Simulation summary

At the PET-OMat-S (machine-learned potential) level, CoAl₆ [Immm, no. 71] (remark: without LO-TO splitting) shows a highest-frequency Γ mode without LO–TO splitting of 400 cm⁻¹.